Calculated properties

HSE run on rutile titanium dioxide in P4₂/mnm, silver-on-titanium substitution, charge -2, spin 1/2, about C2h symmetry, nucleus: Ti with 6 O at 1.87 to 2.05 Å, 3.49 Å from the atom with the most spin, mean of 2 alike (remark: not checked against measurements) finished: quadrupole coupling constant eQV_zz/h for titanium-47 = -14.7 MHz, electric field gradient asymmetry parameter = 0.82
r2SCAN on HSE06 geometries run on magnesium oxide, titanium-vacancy pair (Ti_Mg–V_Mg), charge +1, spin 1/2, about Cs symmetry, nucleus: Ti with 6 O at 1.87 to 2.11 Å, part of the defect, 4.57 Å from the atom with the most spin (remark: not checked against measurements; HSE06, which gave the structure, may spread the hole too far) finished: quadrupole coupling constant eQV_zz/h for titanium-47 = -15.5 MHz
r2SCAN on HSE06 geometries run on antiferrodistortive strontium titanate, technetium-on-titanium substitution, charge +2, spin 1/2, about C1 symmetry, nucleus: Ti with 6 O at 1.89 to 2.01 Å, 3.94 Å from the atom with the most spin (remark: not checked against measurements; some of the distortion may be the host's own) finished: quadrupole coupling constant eQV_zz/h for titanium-47 = 11.5 MHz